According to PBEsol, CNZr2 [P4/mmm] has an atomic volume of 12.3 A^3/atom.